DFT results

- BiSc₃N in Pm3̄m, (310) surface: r2SCAN surface energy per unit area 0.97 J/m2
- NaAuSn2Cl6 in Pa-3, window: 120 400: r2SCAN position of the strongest Raman peak between 120 and 400 cm⁻¹ 334 1/cm, dS/dΩ of the strongest Raman line within 120–400 cm⁻¹ 455.7 10⁻⁹ per cm and steradian, combined scattering efficiency of all Raman peaks from 120 to 400 cm⁻¹ (longitudinal optical phonons omitted) 1008.3 10⁻⁹ per cm and steradian, fraction of the full spectrum's integrated Raman intensity due to the strongest line from 120 to 400 cm⁻¹ 22 %, highest zone-centre vibrational wavenumber excluding the longitudinal-optical (LO) shift 342 1/cm